Computed values

[DFT-r2SCAN] CdHg5Se6 (cadmium mercury selenide) in P31m: crystallographic density Dx = 7.430 g/cc, average nearest-neighbor distance ⟨dNN⟩ = 2.672 Å, lattice parameter along the a axis = 7.572 Å, unit-cell edge length c = 7.153 Å, avg. distance from Cd to its 4 NNs = 2.663 Å, avg. distance from Hg to its 4 NNs = 2.682 Å
[r2SCAN+D3(BJ)] InAlTeS2 in Cm: crystallographic density Dx = 4.353 g/cc, average nearest-neighbor distance ⟨dNN⟩ = 2.390 Å, lattice parameter along the a axis = 20.51 Å, unit-cell parameter b = 3.916 Å, unit-cell edge length c = 6.337 Å, conventional-cell β = 90.32 deg
[DFT-r2SCAN] intermetallic BaSr7Pd2Au6 in Fmm2: crystallographic density Dx = 7.552 g/cc, average nearest-neighbor distance ⟨dNN⟩ = 3.080 Å, lattice parameter along the a axis = 8.665 Å, unit-cell parameter b = 9.368 Å, unit-cell edge length c = 23.24 Å, avg. distance from Sr to its 7 NNs = 3.281 Å
[DFT-r2SCAN] Hf3Sc3Rh4In6 in Amm2: crystallographic density Dx = 9.354 g/cc, average nearest-neighbor distance ⟨dNN⟩ = 2.813 Å, lattice parameter along the a axis = 6.586 Å, unit-cell parameter b = 12.86 Å, unit-cell edge length c = 7.422 Å, avg. distance from Hf to its 12 NNs = 3.036 Å
[DFT-HSE06] Cd2 S5 Se1 Te2 Zn6 in Cm: crystallographic density Dx = 4.842 g/cc, average nearest-neighbor distance ⟨dNN⟩ = 2.435 Å, lattice parameter along the a axis = 14.05 Å, unit-cell parameter b = 8.173 Å, unit-cell edge length c = 8.119 Å, conventional-cell β = 125.2 deg
[DFT-r2SCAN] Lu5ScIn2O (lutetium scandium indium oxide) in I4mm: crystallographic density Dx = 9.497 g/cc, average nearest-neighbor distance ⟨dNN⟩ = 2.530 Å, lattice parameter along the a axis = 6.618 Å, unit-cell edge length c = 9.304 Å, average Sc nearest-neighbor distance = 2.212 Å, average Lu nearest-neighbor distance = 2.350 Å
[DFT-r2SCAN] intermetallic FeCu2Al2In2 in F222: crystallographic density Dx = 6.826 g/cc, average nearest-neighbor distance ⟨dNN⟩ = 2.590 Å, avg. distance from Al to its 11 NNs = 2.816 Å, avg. distance from In to its 11 NNs = 2.832 Å
[r2SCAN+rVV10] Hf1 S3 Te1 W1 in Cm: crystallographic density Dx = 7.278 g/cc, average nearest-neighbor distance ⟨dNN⟩ = 2.496 Å, lattice parameter along the a axis = 13.97 Å, unit-cell parameter b = 3.449 Å, unit-cell edge length c = 6.048 Å, conventional-cell β = 113.4 deg
[DFT-r2SCAN] Ag2 Li1 S3 Se1 V1 in Cm: crystallographic density Dx = 3.484 g/cc, average nearest-neighbor distance ⟨dNN⟩ = 2.314 Å, avg. distance from Ag to its 4 NNs = 2.526 Å, avg. distance from Li to its 4 NNs = 2.442 Å
[DFT-r2SCAN] Ni6Au2SnPb11 in Pm: crystallographic density Dx = 11.69 g/cc, average nearest-neighbor distance ⟨dNN⟩ = 2.735 Å, lattice parameter along the a axis = 7.744 Å, unit-cell parameter b = 4.443 Å, unit-cell edge length c = 13.23 Å, conventional-cell β = 101.1 deg
[DFT-PBEsol] CaRu2S5O in Cm: crystallographic density Dx = 4.817 g/cc, average nearest-neighbor distance ⟨dNN⟩ = 2.153 Å, lattice parameter along the a axis = 6.237 Å, unit-cell parameter b = 10.42 Å, unit-cell edge length c = 4.442 Å, conventional-cell β = 91.96 deg
[DFT-r2SCAN] H6 Li1 Na1 O12 Si4 in Cc: crystallographic density Dx = 2.270 g/cc, average nearest-neighbor distance ⟨dNN⟩ = 1.392 Å, lattice parameter along the a axis = 7.028 Å, unit-cell parameter b = 18.18 Å, unit-cell edge length c = 8.517 Å, conventional-cell β = 113.8 deg